DFT results

amorphous In-Ga-Zn oxide (In:Ga:Zn = 2:1:2), O atom (bonded to 1 In, 1 Ga and 2 Zn at 1.85 to 2.19 Å), defect-free, quenched sample 4 by HSE06 on r²SCAN geometries (remark: such values missed their lab check; a learned potential made the glass) → C_Q(¹⁷O) 2.79 MHz
amorphous InGaZnO4, O atom (bonded to 2 In, 1 Ga and 1 Zn; 3.36 Å from the defect) at an O vacancy holding one H (charge -1; as H on metal; the missing O was bonded to 3 In and 1 Ga; nearest metals Ga at 2.0 Å, Ga at 2.2 Å, In at 2.3 Å, In at 2.3 Å and In at 2.9 Å) by DFT (r2SCAN) (remark: such values missed their lab check; a learned potential made the glass; metals trap two of the electrons, and in HSE06 such forms are almost never as stable as charge +1; includes a lasting rearrangement of the glass) → C_Q(¹⁷O) 2.42 MHz, η (EFG) 0.13
amorphous oxide with a metal composition of In:Ga:Zn = 1:3:6, O atom (bonded to 1 Ga and 3 Zn; 3.48 Å from the defect) at interstitial H (charge +1; as a hydroxyl; nearest metals Ga at 2.4 Å, Zn at 2.4 Å, Ga at 2.6 Å, In at 2.9 Å and Ga at 3.1 Å) by DFT (r2SCAN) (remark: such values missed their lab check; a learned potential made the glass) → C_Q(¹⁷O) -1.93 MHz, η (EFG) 0.69
amorphous oxide with a metal composition of In:Ga:Zn = 5:1:6, O atom (bonded to 1 In, 1 Ga and 1 Zn; 3.11 Å from the defect) at an O vacancy (charge +2; the missing O was bonded to 1 In, 1 Ga and 2 Zn; nearest metals Zn at 2.0 Å, Ga at 2.1 Å, In at 2.3 Å, Zn at 2.8 Å and Zn at 3.0 Å) by HSE06 on r²SCAN geometries (remark: such values missed their lab check; a learned potential made the glass) → C_Q(¹⁷O) 5.44 MHz